DFT results

tetragonal ZrMn4Al8 (I4/mmm), 8 GPa by r²SCAN -> density of states within about 0.4 eV of the Fermi level 0.491 states/eV per atom
YTe (P-6m2) by revPBE -> density of states within about 0.2 eV of the Fermi level 1.368 states/eV per atom, mean Fermi velocity 2.653 10⁵ m/s